r²SCAN+rVV10 gives the etch step SF6(g) → F (on 1 W) + SF5 (on 1 O) (SF6 breaking its S-F bond) on bare monoclinic WO3(001) (1.08 nm² cell) a fluorine-sulfur distance in the transition-state geometry, for the bond that breaks of 2.87 Å and a lower bound on the imaginary-mode wavenumber of the transition state of 94 cm⁻¹.
r²SCAN+rVV10 predicts that the etch step SF4(g) → F (on 3 Mo) + SF3 (near the surface, with no covalent bond to it) (SF4 breaking its S-F bond) on defective monolayer MoS$_2$ (one top-layer V_S per 16 top S sites) (1.40 nm² supercell) has a fluorine–sulfur separation in the transition state for the bond that breaks of 2.13 Å.
r²SCAN+rVV10 gives the etch step SF4(g) → F (on 2 Sr) + F (on 3 Sr and 1 Ti) + SF2 (on 2 O and 2 Sr), with the surface's Ti-O, Sr-O and Sr-O parted (SF4 breaking its S-F bond) on pristine tetragonal SrTiO$_3$(001) with SrO termination (surface unit cell of 1.21 nm²) (remark: the saddle covers only a later part of the step) a fluorine-sulfur distance in the transition-state geometry, for the bond that breaks of 2.04 Å and a lower bound on the imaginary-mode wavenumber of the transition state of 139 cm⁻¹.